Calculated properties

Formula	Symmetry	System	lab value	Theory	Remark	ω_max(Γ) [cm-1]
LaScSi2O7	C2, no. 5	-	-	SevenNet-l3i5 (machine-learned potential)	without LO-TO splitting	941
Na2Cu2WO6	C2/m, no. 12	-	-	PET-OMat-S (machine-learned potential)	without LO-TO splitting	748
rutile tin(IV) oxide	P42/mnm, no. 136	-	highest zone-centre phonon = 777 cm⁻¹ (rutile, single crystal, B2g mode)	DFT (r2SCAN)	without LO-TO splitting	763
Pt2GeSi	P21/m	-	-	MACE-MPA-0 (machine-learned potential)	without LO-TO splitting	352
PaIr3	Pm-3m, no. 221	+1.2% biaxial strain in the (001) plane	-	DFT-PBEsol	without LO-TO splitting	170
InGa3As4	Amm2, no. 38	-	-	SevenNet-0 (machine-learned potential)	without LO-TO splitting	218
Ge2NI	-	nanosheet	-	DFT-PBE	without LO-TO splitting	645
SbGaPAs	R3m, no. 160	-	-	PET-MAD-S 1.6 (machine-learned potential)	without LO-TO splitting	392
CuAg2TeS3Br	Cm, no. 8	-	-	DFT-PBE	without LO-TO splitting	327
RbAu3O2	P-3m1	-	-	DFT-PBE	without LO-TO splitting	526
Ge3Sb4	P31c, no. 159	-	-	DFT (r2SCAN)	without LO-TO splitting	215
Hf3Co3Ge2Si	P-62m, no. 189	-	-	PET-OMat-S (machine-learned potential)	without LO-TO splitting	331